First-principles data

We ran r2SCAN+rVV10 on α-PbO2-structured TiO2 with 1 La_Ti and 1 P_Ti substitutions in 8 formula units (lowest-energy configuration found, zero stress) (remark: this method missed its lab check; the rutile cell is partly reconstructed; the α-PbO2-type cell is probably only metastable; the α-PbO2-type cell is partly reconstructed; these methods wrongly put other TiO2 phases below rutile; the α-PbO2-type cell's phonons weren't tested) and found that its ΔE vs. rutile is -46.5 meV per formula unit.
When an α-PbO2-type TiO2 supercell (16 formula units) containing 1 Sc_Ti and 1 F_O substitutional defects (lowest-energy configuration found, zero stress) is calculated with HSE06 on r2SCAN+rVV10 geometries (remark: the same calculation in r2SCAN+rVV10 missed its lab check; these methods wrongly put other TiO2 phases below rutile; the α-PbO2-type cell's phonons weren't tested), the ΔE vs. rutile is -2.6 meV per formula unit.
When an anatase cell of 8 TiO2 units with 1 Ba and 2 Ta occupying Ti positions (lowest-energy configuration found, zero stress) is calculated with LDA (remark: the same calculation in r2SCAN+rVV10 missed its lab check; the rutile cell is probably only metastable; the rutile cell is partly reconstructed; these methods wrongly put other TiO2 phases below rutile), the ΔE vs. rutile is -147.2 meV per formula unit.
We ran LDA on α-PbO2-type TiO2 with 2 W for Ti and 1 Ti vacancy in 8 formula units (lowest-energy configuration found, zero stress) (remark: the same calculation in r2SCAN+rVV10 missed its lab check; these methods wrongly put other TiO2 phases below rutile; the α-PbO2-type cell's phonons weren't tested) and found that its ΔE vs. rutile is 28.9 meV per formula unit.
We ran PBEsol on α-PbO2-structured TiO2 with 1 Be_Ti and 2 Sb_Ti substitutions in 8 formula units (lowest-energy configuration found, zero stress) (remark: the same calculation in r2SCAN+rVV10 missed its lab check; the rutile cell is partly reconstructed; the α-PbO2-type cell is partly reconstructed; these methods wrongly put other TiO2 phases below rutile; the α-PbO2-type cell's phonons weren't tested) and found that its ΔE vs. rutile is 6.7 meV per formula unit.
We ran LDA on brookite TiO2 with 2 Mg for Ti and 2 O vacancies in 8 formula units (lowest-energy configuration found, zero stress) (remark: the same calculation in r2SCAN+rVV10 missed its lab check; the rutile cell is probably only metastable; the brookite cell is partly reconstructed; these methods wrongly put other TiO2 phases below rutile; the brookite cell's phonons weren't tested) and found that its ΔE vs. rutile is -132.6 meV per formula unit.
We ran r2SCAN+rVV10 on brookite TiO2 with 4 Te for Ti in 8 formula units (one quasi-random cell, stress-free) (remark: this method missed its lab check; functionals give different forms of the rutile cell; these methods wrongly put other TiO2 phases below rutile; the brookite cell's phonons weren't tested) and found that its ΔE vs. rutile is -178.8 meV per formula unit.
When α-PbO2-type TiO2 with 1 Sr for Ti and 2 F for O in 16 formula units (lowest arrangement found, stress-free) is calculated with LDA (remark: the same calculation in r2SCAN+rVV10 missed its lab check; the rutile cell can't hold a distortion that may lower it; the α-PbO2-type cell is partly reconstructed; these methods wrongly put other TiO2 phases below rutile; the α-PbO2-type cell's phonons weren't tested), the ΔE vs. rutile is -49.6 meV per formula unit.
We ran LDA on an α-PbO2-type TiO2 supercell (8 formula units) containing 2 Sc_Ti and 2 Cl_O substitutional defects (lowest-energy configuration found, zero stress) (remark: the same calculation in r2SCAN+rVV10 missed its lab check; the α-PbO2-type cell is partly reconstructed; these methods wrongly put other TiO2 phases below rutile; the α-PbO2-type cell's phonons weren't tested) and found that its ΔE vs. rutile is -8.0 meV per formula unit.
When α-PbO2-type TiO2 with 1 Al for Ti and 1 Ta for Ti in 16 formula units (lowest arrangement found, stress-free) is calculated with PBEsol (remark: the same calculation in r2SCAN+rVV10 missed its lab check; these methods wrongly put other TiO2 phases below rutile; the α-PbO2-type cell's phonons weren't tested), the ΔE vs. rutile is -15.5 meV per formula unit.
We ran r2SCAN+rVV10 on In/Cl co-substituted anatase TiO2 with 1 In on the Ti sublattice and 1 Cl on the O sublattice per 8 f.u. (lowest-energy configuration found, zero stress) (remark: this method missed its lab check; functionals give different forms of the anatase cell; these methods wrongly put other TiO2 phases below rutile) and found that its ΔE vs. rutile is 106.1 meV per formula unit.
When α-PbO2-type TiO2 with 2 Al substituted for Ti and 1 O vacancy per 8 formula units (lowest-energy configuration found, zero stress) is calculated with HSE06 on r2SCAN+rVV10 geometries (remark: the same calculation in r2SCAN+rVV10 missed its lab check; a lower form of the rutile cell exists; a lower form of the α-PbO2-type cell exists; these methods wrongly put other TiO2 phases below rutile; the α-PbO2-type cell's phonons weren't tested), the ΔE vs. rutile is 28.0 meV per formula unit.